crystal  symmetry  case  method  remark  result
PbN3Br  P21/m  -  r2SCAN  -  median of the energy distribution of optical transitions 5.494 eV
Na2PbSiSe4  I-42m  -  r2SCAN  -  median of the energy distribution of optical transitions 4.870 eV
Li4SnSiS6  P1  +4.5% uniaxial strain parallel to [100]  r2SCAN  -  median of the energy distribution of optical transitions 6.953 eV; strain energy 6.421 meV per atom; uniaxial stress (tension positive) 2.370 GPa
Li3N  P6/mmm  -  B1WC  -  median of the energy distribution of optical transitions 4.645 eV
Li2TlAsS4  I-42m  (100) in-plane biaxial strain of +1.5%  HSE06+BSE  -  median of the energy distribution of optical transitions 5.495 eV
K2Hf2O5  C2/m  -  r2SCAN  doubtful: two programs disagree under PBEsol  median of the energy distribution of optical transitions 9.655 eV
LiYO2  P4/nmm  -  TPSS  -  median of the energy distribution of optical transitions 8.839 eV
Li2TaBiO6  R3  [0001], [11-20] shear strain component = +3%  PBEsol  -  median of the energy distribution of optical transitions 5.465 eV; strain energy 2.943 meV per atom; shear stress τ 2.833 GPa
Ga4PAsSb2  Amm2  at 1.5 GPa  r2SCAN  -  median of the energy distribution of optical transitions 3.896 eV
Pb4SSe2Te  Cmme  -  MN12-SX  -  median of the energy distribution of optical transitions 3.214 eV
W3MoO12  I4mm  -2.4% uniaxial strain parallel to [100]  PBEsol  -  median of the energy distribution of optical transitions 4.562 eV; strain energy 12.29 meV per atom; uniaxial stress (tension positive) -11.55 GPa
BiF3 (bismuth fluoride)  P63/mmc  at 5 GPa  PBEsol  -  median of the energy distribution of optical transitions 7.718 eV
K6OSe2  P-3m1  [1-100], [0001] shear strain component = +4.5%  LDA  -  median of the energy distribution of optical transitions 5.023 eV
SrSnO3 (strontium stannate)  Imma  (100)-plane biaxial strain: +2%, cell clamped out of plane  r2SCAN  -  median of the energy distribution of optical transitions 8.910 eV; strain energy 11.88 meV per atom; average of the two in-plane principal stresses (tension taken as positive) 7.221 GPa
Y3GaO6  Cmc21  at 2.5 GPa  r2SCAN  -  median of the energy distribution of optical transitions 9.819 eV
InS (indium monosulfide)  Pnnm  -  HSE06+BSE  -  median of the energy distribution of optical transitions 4.035 eV